PBEsol run on (010)-oriented MgCd3SSe3 surface [Cm], 10.6 Å film finished: conduction band minimum below the vacuum level = 4.19 eV
HSE06 run on Ga5Al3As8 [P-4m2], Si substituting for As (next to 1 Al and 3 Ga), 1 in 32 finished: calculated E_gap (HOMO-LUMO) = 0.000 eV
PET-OMat-S (machine-learned potential) run on Pd5Ag2 [C2/c] (remark: without LO-TO splitting) finished: maximum zone-center phonon frequency (no LO-TO splitting) = 196 cm-1
optB86b-vdW run on Y3NiAl3Ge2 (yttrium nickel aluminum germanide) [P-62m], (10-10) surface, 17.9 Å film finished: work function φ = 3.22 eV
sX-LDA run on ZnSe (zinc selenide) finished: calculated largest spacing between adjacent energy levels near the Fermi level = 2.304 eV, calculated E_gap (HOMO-LUMO) = 2.304 eV; vs experiment: band gap 2.82 eV (zincblende, 0 K)
r2SCAN run on Hf2Ir2Co2InGa [P-4m2], Tl_In defect, 1 in 4 finished: a-axis length = 4.444 Å, unit cell dimension c = 6.326 Å, ⟨d⟩ from the doped site to its 8 NNs = 2.789 Å, change in cell volume per atom = 0.353 %
r2SCAN run on Ca-Y compound CaY3, (0001)-oriented slab, about 11 Å thick ({0001} on the underlying hexagonal axes), with Sr for the outermost Ca finished: work function φ = 3.18 eV
SG4 run on Mg5S4Se [I4/mmm] finished: volume = 17.8 Å³/atom